Calculated properties

Crystal & System & Functional & Remark & Shortest H-W bond length between adsorbate and surface [Å] \\
\hline
trisilylamine adsorbed on W(110), with half a layer of O in threefold hollows (2×1) & coverage 0.88 per nm², intact & vdW-DF2 & at best metastable, as a reacted form is lower in r2SCAN+rVV10 & 2.13 \\